compound; space group; method; formation energy from the elements [eV atom⁻¹]
RuSrTeO₆; P312, trigonal; BEEF-vdW; -1.60